| Crystal | Space group | System | Method | Result |
|---|---|---|---|---|
| (010) Ga$_2$In$_3$As$_4$Sb surface | #8 | slab thickness = 6.4 Å | GGA-PBEsol | surface energy σ 0.6 J/m^2 |
| Al$_3$Ag$_5$ | - | slab model of the (100) surface, film thickness ca. 9 Å, Miller indices {103} in the underlying tetragonal lattice, Pd substitution at the outermost Ag positions | HSE12 | calculated VBM–CBM gap 0.0 eV |